Within PBEsol on r2SCAN geometries, one impact of a neutral 5 eV Cl atom on initially clean buckled-dimer Si(100)-p(2×2) with 13.5 F atoms added per nm² (incident along the normal, aimed at a point 0.1 Å from the highest Si atom, on a line that passes 1.30 Å from F 0.8 Å above the top and 1.50 Å from F 0.6 Å above the top, slab at 0 K) (remark: not checked against measurements; one trajectory, not a mean) is found to have a net reaction energy of the Cl impact, relaxed slab with Cl and all ejecta at rest, against the untouched slab and free projectile of -2.34 eV.

One impact of a neutral 50 eV Ar atom on β-Si$_{3}$N$_{4}$(0001) carrying 6.0 nm⁻² NH$_{2}$ and 6.0 nm⁻² NH, NH$_{2}$-to-Cl exchanged at 6.0 nm⁻² (incident along the normal, on a line that passes 0.08 Å from H 0.7 Å above the top and 0.49 Å from N 0.1 Å below the top, slab at 0 K) was studied in PBEsol on r2SCAN geometries (remark: not checked against measurements; a longer run might end differently; one trajectory, not a mean), where its permanent energy change of the relaxed substrate and any sputtered or scattered species at rest, referenced to the unbombarded substrate and free projectile equals 9.69 eV.

Within r2SCAN, one impact of a neutral 5 eV Cl atom on clean Cu(111) surface (incident along the normal, on a line that passes 0.71 Å from Cu at the top and 1.90 Å from Cu at the top, slab at 0 K) (remark: not checked against measurements; one trajectory, not a mean) is found to have a net reaction energy of the Cl impact, relaxed slab with Cl and all ejecta at rest, against the untouched slab and free projectile of -3.36 eV.

One impact of a neutral 25 eV Br atom on clean monoclinic HfO$_{2}$($\bar{1}$11) surface (incident along the normal, on a line that passes 0.80 Å from O 1.2 Å below the top and 1.59 Å from Hf 1.2 Å below the top, slab at 0 K) was studied in PBEsol on r2SCAN geometries (remark: not checked against measurements; one trajectory, not a mean), where its net reaction energy of the Br impact, relaxed slab with Br and all ejecta at rest, against the untouched slab and free projectile equals -1.04 eV.

One impact of a neutral 50 eV Ar atom on (2×1)-O phase on Mo(110), with half a monolayer of O in threefold hollow sites (incident at 75° from the normal, on a line that passes 1.74 Å from O 1.1 Å above the top and 1.92 Å from O 1.1 Å above the top, slab at 0 K) was studied in r2SCAN (remark: not checked against measurements; one trajectory, not a mean), where its permanent energy change of the relaxed substrate and any sputtered or scattered species at rest, referenced to the unbombarded substrate and free projectile equals 0.43 eV.

One impact of a neutral 35 eV Ar atom on ML WSe$_{2}$ (incident along the normal, on a line that passes 0.51 Å from Se at the top and 1.48 Å from W 1.7 Å below the top, slab at 0 K) was studied in r2SCAN (remark: not checked against measurements; a longer run might end differently; one trajectory, not a mean), where its permanent energy change of the relaxed substrate and any sputtered or scattered species at rest, referenced to the unbombarded substrate and free projectile equals 5.33 eV.